DFT results

Task: estimate the PBEsol result for Ge4SnS2Se3 (R-3m).
Answer: calculated bandgap energy 0.00 eV

Q: What does HSE06 give for In3GaP3Sb (Cm) (+3% [010] uniaxial strain, lateral dimensions fixed)?
A: The calculated bandgap energy is 0.33 eV.

Task: estimate the HSE06 result for Pb3SnS4 (P-1) (C2/m chemical order, 42% hetero-pairs).
Answer: calculated bandgap energy 0.54 eV

Q: What does HSE06 give for Ta7Ni (I4/mmm) (on the lattice of V7Ni)?
A: The calculated bandgap energy is 0.00 eV.

Q: What does LDA give for Ir3Si2 (P-3m1) (biaxially strained by +2% in the (0001) plane)?
A: The calculated bandgap energy is 0.00 eV.

Task: estimate the HSE06 result for Ti3GaN (Cmcm).
Answer: calculated bandgap energy 0.00 eV

Task: estimate the HSE06 result for CaCdZnSi2 (I-4m2).
Answer: calculated bandgap energy 0.00 eV

Task: estimate the HSE06 result for K5H4Br (R-3m).
Answer: calculated bandgap energy 4.59 eV